reaction CoO(OH)2(g) + e⁻ → Co(OH)2⁺(g) + O(g) + 2e⁻ / B2GP-PLYP-D3(BJ)//ωB97X-D3(BJ) (remark: not checked against measurements) / thermochemical threshold E_th(0 K) 11.03 eV
the reaction Ir(EtCp)(chd)* → Ir(cyclo[CH2CHCHCHCHCH])(EtCp)* + H* on Ir(111), chd: 1,3-cyclohexadiene / harmonic transition-state theory on RPBE//rev-vdW-DF2 (remark: the reactant is unbound in this method, so this means little) / 200 °C forward rate constant, log10(k/s⁻¹) 13.0 / 300 °C forward rate constant, log10(k/s⁻¹) 13.1 / 400 °C forward rate constant, log10(k/s⁻¹) 13.1
an O vacancy with 2 N in place of 2 O beside it near the interface of amorphous HfO2 on amorphous InGa3Zn2O8, 0.7 Å into the amorphous InGa3Zn2O8 from interface 1 / DFT-HSE06 (remark: one site in one model; this method missed its lab check) / 69Ga isotropic hyperfine interaction at the main spin-bearing atom, charge state -1 665.0 MHz
clean tungsten (110) surface, dichlorobis(cyclopentadienyl)hafnium adsorbed on a full inhibitor layer of butanethiol (bound by BuSH → C4H9* + S* + ½ H2; 2.7 per nm²), less one molecule per cell,, 1.48 nm² cell / rev-vdW-DF2//r2SCAN+rVV10 (remark: not checked against measurements; the inhibitors move aside, over an unknown barrier) / adsorption energy of the intact molecule, negative when bound -0.85 eV
α-quartz SiO2 in P3_221, B-As pair (B_Si–As_Si), in its lowest form at each charge / DFT-HSE06 (remark: the supercell may bias an open shell's anisotropy; not checked against measurements) / ε(+1/0) − E_VBM at ΔV/V = -1.5% (hydrostatic) 0.750 eV / ε(+1/0) − E_VBM at ΔV/V = +1.5% (hydrostatic) 0.686 eV / CTL (+1/0) referenced to the valence band edge, +2% in-plane biaxial strain on (001) 0.642 eV / (+1/0) charge transition level above the VBM at -1% strain under uniaxial stress along [100], most favorable defect orientation 0.719 eV / (+1/0) charge transition level above the VBM at +1% strain under uniaxial stress along [100], most favorable defect orientation 0.683 eV
formation of neutral [Au(OH)(H2O)] and H⁺ from the [Au(H2O)2]⁺ cation in water / DLPNO-CCSD(T)/CBS//B3LYP-D4 plus ωB97M-V/SMD solvation with no outer waters and a literature proton hydration energy (remark: the same calculation in ωB97M-V/SMD missed its lab check; the method's mean absolute error on like measurements is 4.4 log units) / −log K_a at 25 °C 1.5
a stack of amorphous SiO2 on β-Ga2O3(001), interface 1 / TASK (remark: one small model of the interface; the same calculation in HSE06 missed its lab check) / valence band offset (VBM of β-Ga2O3 less that of amorphous SiO2) 0.23 eV / conduction band offset (CBM of amorphous SiO2 less that of β-Ga2O3) 4.05 eV
reactant-side complex (gas-phase ligand exchange, SiCl(CH3)3 + Al(CH3)3 → Si(CH3)4 + Al(CH3)2Cl), singlet / PBE0-D3(BJ)//ωB97X-D3(BJ) (remark: not checked against measurements) / H − H(separated reactants) at 298 K -37.0 kJ/mol